GGA-PBEsol gives Ba3PtO4 in I4/mmm (+1% biaxial strain in the (001) plane) a min. optical phonon freq. at Γ (imag. as negative) of 31.80 cm^-1, an orientationally averaged electronic relative permittivity ε_r,∞ of 5.635, a mean long-wavelength refractive index of 2.374 and an optical birefringence (extraordinary minus ordinary) of -0.238.